DFT results

With PBE, we obtain for a neutral Li interstitial in ordered Hf0.5Zr0.5O2 (Pmma, No. 51) (24 atoms per supercell) a calculated maximum gap around the Fermi energy of 4.404 eV and a calculated occupied-unoccupied gap of 0.000 eV. With PBE0@PBE, we obtain for Sr2PdO3 (Immm, No. 71) a calculated maximum gap around the Fermi energy of 2.671 eV and a calculated occupied-unoccupied gap of 2.671 eV.